DFT results

- monoclinic HfO2 (P21/c), Sn on Hf's site next to interstitial Cu, charge 0, spin 1/2, about C1 symmetry, nucleus: O with 2 Hf at 2.02 to 2.12 Å and 1 Sn at 2.17 Å, 2.17 Å from the atom with the most spin: DD-PBE0 on HSE06 geometries (remark: this charge is never the stable one) ¹⁷O A_iso -91.8 MHz, anisotropic ¹⁷O hyperfine coupling constant b (A∥ = a + 2b) -13.1 MHz, ¹⁷O quadrupolar coupling constant C_Q -1.94 MHz, net spin within the atom's Voronoi cell 0.085 electrons
- α-Al2O3 (R-3c), La on Al's site next to Mg on Al's site, charge 0, spin 1/2, about C1 symmetry, nucleus: O with 4 Al at 1.85 to 1.98 Å, 2.58 Å from the atom with the most spin: HSE ¹⁷O A_iso -2.72 MHz, anisotropic ¹⁷O hyperfine coupling constant b (A∥ = a + 2b) -3.84 MHz, ¹⁷O quadrupolar coupling constant C_Q 2.35 MHz, EFG asymmetry (V_xx − V_yy)/V_zz 0.54, net spin within the atom's Voronoi cell 0.020 electrons, integrated s spin density inside the atomic PAW sphere 0.001 electrons
- monoclinic ZrO2, osmium atom occupying a zirconium lattice site, charge -1, spin 1/2, about C1 symmetry, nucleus: O with 1 Os at 2.02 Å and 2 Zr at 2.04 to 2.09 Å, 2.02 Å from the atom with the most spin: r²SCAN on HSE06 geometries (remark: in a test radical the isotropic part was over 25% off the all-electron value) ¹⁷O A_iso -4.10 MHz, anisotropic ¹⁷O hyperfine coupling constant b (A∥ = a + 2b) -5.16 MHz